Calculated properties

compound, case, method, net Bader charge on O in the ground state [e], change in O Bader charge relative to the perfect crystal [e]
monoclinic HfO2, "Sc(Hf)-Cu(i) associate, charge 0, atom: O with 1 Cu at 2.05 Å, 3 Hf at 2.18 to 2.28 Å and 1 Sc at 2.28 Å, 2.0 Å from the defect", r2SCAN, -1.35, 0.01